DFT results

formula  case  method  remark  result
silicon  Sn-vacancy complex (V_Si–Sn_Si), charge -2, atom: Sn with 6 Si at 2.81 Å, part of the defect  HSE06 ΔSCF on r2SCAN geometries  such values missed their lab check, which had only other elements; one k-point can split like atoms by about 0.3 eV  ΔE_B(Sn 3d) relative to Sn_Si (q = 0) -0.40 eV
cassiterite (tin dioxide)  substitutional Si on the Sn site (Si_Sn), charge 0, atom: Sn with 6 O at 2.04 to 2.11 Å, 3.1 Å from the defect  PBEsol ΔSCF on r2SCAN geometries  such values missed their lab check, which had only other elements  E_B(Sn 3d) − E_B(Sn 3d, perfect crystal) 0.12 eV